Calculated properties

Q: What does r2SCAN+U give for MgCoSn2V3(PO4)6 [P1]?
A: The energy above the convex hull is 55 meV atom⁻¹, the mass per unit volume is 3.69 g/cm³ and the E_form (SOC) is -2.388 eV per atom.

Task: estimate the r2SCAN result for Zr2Se [Pnnm].
Answer: Zr 4d PDOS at EF (states/eV/Zr atom) 0.80 and Se 4p PDOS at EF (states/eV/Se atom) 0.053

Q: What does r2SCAN+rVV10 give for K2Cu2HfTe4 [C222]?
A: The volume per atom is 29.7 Å³ per atom.

Task: estimate the r2SCAN+U result for LaScNpO6 [P-31c].
Answer: lanthanum 5d occupation number per atom 1.0, La 5d-band center vs. VBM (occupied states) -2.66 eV, lanthanum 4f occupation number per atom 0.2, La 4f-band center vs. VBM (occupied states) -1.69 eV, scandium 3d occupation number per atom 1.1 and Sc 3d-band center vs. VBM (occupied states) -2.47 eV